Calculations on AlH(CH3)2Cl* + TaCl4* -> Al(CH3)2Cl* + TaHCl4* on Al-terminated Al3Ta (110) with harmonic transition-state theory on r2SCAN+rVV10//rev-vdW-DF2 (remark: the same calculation in rev-vdW-DF2 missed its lab check on barriers; the barrier may be too low, as DFT didn't follow the whole path; a much lower path may exist) yield a log₁₀(k_−1/s⁻¹), reverse step, per site with θ = 1 for each reacting adsorbate, T = 300 °C of -0.6.

With HSE06 (partly with r2SCAN force constants) + T-matrix and Boltzmann transport, we obtain for a B atom occupying a Si lattice site in beta-Si3N4 (q = -1, without phonon-carrier scattering, orientational average) (remark: the same calculation in r2SCAN missed its lab check on dopants that give free carriers; the defect's scattering is probably a little low; this method makes the pure crystal's conductivity far too high; a defect's relative effect may be much too large) a critical defect concentration for a 10% drop in κL at 300 K of 4.8e+19 cm^-3 and a critical defect concentration for a 50% drop in κL at 300 K of 8.1e+20 cm^-3.

Calculations on H3O⁺-assisted Si–C bond cleavage by HF in the low-k organosilicate cluster model SiF3-CH3 in aqueous solution (microsolvated by 3 additional H2O, c(preassociated etchant) = 1 mol/L, associative path) with B3LYP-D4/C-PCM (remark: this method missed its lab check) yield a Gibbs free energy increase at 25 °C between the two points that define the ωB97M-V barrier of 165.8 kJ/mol.

With r2SCAN+rVV10, we obtain for the reaction Si-H* + HfCp2Me2 → Si-Hf(C5H5)2Me* + CH4 (HfCp2Me2 = bis(cyclopentadienyl)dimethylhafnium) on H-terminated Si(100)-(2×1), one H per surface dimer atom (surface cell area 1.18 nm²) a dTS(H–C) of the bond formed in the reaction of 1.54 angstrom, a dTS(Hf–Si) of the bond formed in the reaction of 3.18 angstrom, a Si–H separation at the saddle point for the bond that breaks of 1.75 angstrom, a Hf–C separation at the saddle point for the bond that breaks of 2.47 angstrom, a lower limit of the transition-state imaginary frequency of 861 cm-1 and a ZPE(TS) − ZPE(separated reactants) of 0.07 eV.